Simulation summary

Boltzmann equation in PET-MAD (on a structure that the potential relaxed and DFT didn't) run on NaZnOF (P3m1, trigonal), temperature: 300 finished: mean lattice thermal conductivity at 300 K by the Boltzmann equation in a learned potential = 6.90 W/(m K), lattice thermal conductivity in its best direction at 300 K by the Boltzmann equation in a learned potential = 7.50 W/(m K), lattice thermal conductivity in its worst direction at 300 K by the Boltzmann equation in a learned potential = 5.80 W/(m K), ratio of the best direction's lattice thermal conductivity to the worst's at 300 K by the Boltzmann equation in a learned potential = 1.29, mean lattice thermal conductivity with one isotope of each element at 300 K by the Boltzmann equation in a learned potential = 7.00 W/(m K), mean width of the phonons, as a share of their frequency, at 300 K by the Boltzmann equation in a learned potential = 2.7 %
DFT-r2SCAN run on AlRhO₃ (R3m, rhombohedral) finished: electronic permittivity = 5.70, lowest optical vibration at Γ = 198 cm⁻¹, highest vibration at Γ, with the longitudinal shift = 779 cm⁻¹, mean frequency of the polar vibrations = 483 cm⁻¹
DD-r2SCANH with spin-orbit coupling run on Mg₂InSbO₆ (R3, rhombohedral) finished: calculated band gap = 5.40 eV
r2SCAN+rVV10 run on K₂PaSbO₆ (Fm3̄m, cubic) finished: density = 6.10 g/cm³, energy above competing phases = -40 meV/atom, cohesive energy = 5.48 eV/atom